Simulation summary

When CrNaP₂O₇ (P2₁/c, #14) is calculated with r2SCAN+U, the quadrupole coupling size (Cr) is 1.49 MHz and the highest NQR line (Cr) is 0.753 MHz.
When CuFe₅P₆O₂₄ (R3, #146) is calculated with r2SCAN+U, the bulk modulus is 152 GPa.
When Zn₂AgTa (P4/mmm, #123) is calculated with r2SCAN meta-GGA, the shear modulus is 57.0 GPa, the Young's modulus is 150 GPa, the Poisson ratio is 0.32, the density is 11.2 g/cm³, the hydrostatic bulk modulus is 135 GPa and the universal anisotropy index is 1.5.
We ran r2SCAN+rVV10 on U₂YTl₃Se₆ (C2/m, #12) and found that its net moment is 0.0 μB per atom.